Simulation summary

Within r2SCAN meta-GGA, Pb3MgSe4 in R-3m, rhombohedral (uniaxial strain ∥ [1-100]: +0.75%) is found to have a calculated VBM–CBM gap of 0.64 eV.
Within rVV10, SbCl3 in P-31m, trigonal is found to have a Hill shear modulus of 5.69 GPa, a Young's modulus (Voigt–Reuss–Hill average) of 14.87 GPa, a c11 of 27.07 GPa, a c12 of 13.79 GPa and a c13 of 4.90 GPa.
HfTiAg in P4/mmm, tetragonal was studied in r2SCAN meta-GGA, where its mass per unit volume equals 9.878 g cm⁻³, its ⟨d_NN⟩ equals 2.913 Å, its a-axis lattice constant equals 3.100 Å, its c-axis lattice parameter equals 11.70 Å and its shortest Ag–X distance (X any atom) equals 2.879 Å.
Within PET-OMAD-S (machine-learned potential), Cu3PSe4 in I-42m is found to have a bulk modulus K of 74 GPa.